With optB88-vdW//rev-vdW-DF2, we obtain for H2 adsorbed on Ru(0001) precovered with 2.9 tmm per nm² (1.02 nm² cell, tmm: trimethylenemethane) (remark: a rough estimate, and no saddle) an energy to press the molecule through the layer, relative to the gas of 0.14 eV.